Computed values

Task: estimate the DFT-r2SCAN result for interstitial H near the interface of Al2O3 on GaN(0001) (3.7 Å into the amorphous Al2O3 from interface 1, the Ga face, (0001), of GaN against Al2O3, bonded to 1 O at charge +1, bonded to 1 Al at charge -1) (remark: one site in one model; shallow levels aren't counted; its depth differs with its charge).
Answer: stable charge state at the VBM of GaN 1 e and stable charge state for the Fermi level at the GaN conduction band minimum -1 e

Task: estimate the DFT-HSE06 result for an O vacancy near the interface of SiO2 on the polar faces of GaN (4.8 Å into the amorphous SiO2 from interface 2, the N face, (000-1), of GaN against SiO2, at a site bonded to 2 Si) (remark: one site in one model; shallow levels aren't counted; a nearby site is lower; a lower state of another sort isn't counted).
Answer: stable charge state at the VBM of GaN 2 e and stable charge state for the Fermi level at the GaN conduction band minimum 0.00 e

Q: What does TASK give for a dangling bond on an N atom bonded to three Ga, near Si3N4/polar-GaN interfaces (1.0 Å into the GaN from interface 2, the N face, (000-1), of GaN against Si3N4) (remark: one site in one model; shallow levels aren't counted; the defect moves or rebonds away from this site)?
A: The stable charge state at the VBM of GaN is 1 e and the stable charge state for the Fermi level at the GaN conduction band minimum is -1 e.

Q: What does DFT-HSE06 give for an N dangling bond (backed by three Ga) near the interface of Al2SiO5 on GaN(0001) (1.2 Å into the GaN from interface 2, the N face, (000-1), of GaN against Al2SiO5) (remark: one site in one model; shallow levels aren't counted)?
A: The stable charge state at the VBM of GaN is 1 e and the stable charge state for the Fermi level at the GaN conduction band minimum is -1 e.

Q: What does TASK give for a near-interface H interstitial at coherently strained Al0.25Ga0.75N on GaN(0001) (within GaN at 2.7 Å from interface 1, formed by its Ga face (0001) and Al0.25Ga0.75N, bonding changes from 1 N at charge +1 to 3 Ga at charge -1) (remark: one site in one model; shallow levels aren't counted; its depth differs with its charge)?
A: The stable charge state at the VBM of GaN is 1 e and the stable charge state for the Fermi level at the GaN conduction band minimum is -1 e.

Task: estimate the DFT-HSE06 result for a missing nitrogen atom near the interface of Al0.5Ga0.5N coherently grown on GaN(0001) (6.2 Å into the GaN from interface 2 (N-face (000-1) GaN against Al0.5Ga0.5N), site bonded to 4 Ga) (remark: one site in one model; shallow levels aren't counted).
Answer: stable charge state at the VBM of GaN 3 e and stable charge state for the Fermi level at the GaN conduction band minimum -1 e

Q: What does DFT-HSE06 give for an N dangling bond (backed by three Ga) near the interface of HfO2 on GaN(0001) (1.3 Å into the GaN from interface 2, the N face, (000-1), of GaN against HfO2) (remark: one site in one model; shallow levels aren't counted; the defect moves or rebonds away from this site)?
A: The stable charge state at the VBM of GaN is 1 e and the stable charge state for the Fermi level at the GaN conduction band minimum is -1 e.